DFT results

A pair made of zinc on a lattice site and cobalt in an interstitial position (Zn_Si–Coᵢ) in diamond cubic silicon (No. 227) (charge 0, spin 1/2, about Cs symmetry, nucleus: Co with 1 Zn at 2.40 Å and 9 Si at 2.46 to 2.84 Å, part of the defect and with the most spin) was studied in r2SCAN on HSE06 geometries (remark: transition-metal guests' couplings missed their lab check; the ground state is unsure; may be spin-contaminated; the orbital term is left out, and may be large; in a test radical the isotropic part was over 25% off the all-electron value), where its isotropic ⁵⁹Co hyperfine coupling a equals -143 MHz and its axial ⁵⁹Co hyperfine coupling b (A∥ = a + 2b) equals -23.7 MHz.

A cobalt dopant on a titanium site (CoTi) in rutile titanium dioxide (charge +2, spin 3/2, about Cs symmetry, nucleus: Co with 6 O at 1.81 to 1.91 Å, part of the defect, 1.83 Å from the atom with the most spin) was studied in r2SCAN on HSE06 geometries (remark: transition-metal guests' couplings missed their lab check; a lower, rearranged state exists; the orbital term is left out, and may be large; in a test radical the isotropic part was over 25% off the all-electron value), where its isotropic ⁵⁹Co hyperfine coupling a equals -69.8 MHz and its axial ⁵⁹Co hyperfine coupling b (A∥ = a + 2b) equals -17.8 MHz.